Simulation summary

Compound, Symmetry, Method, Result
Zn2SnSiP4, #82, DFT-PBEsol, hole mass (harmonic mean over directions) 0.223 m_e; shear modulus (Hill average) 46.40 GPa; Young's modulus (Hill average) 117.0 GPa; elastic constant C11 124.2 GPa; elastic constant C12 59.00 GPa
RbTaBr6, #166, PET-MAD-S 1.6 (machine-learned potential), volume 34.2 Å³/atom